Formula	Functional	Remark	Reaction energy (each species adsorbed separately) [eV]
reaction Mo(N(CH3)2)* → Mo(CH3NCH2)* + H* on Mo(110)	rev-vdW-DF2	this method puts whole depositions too far uphill	-0.77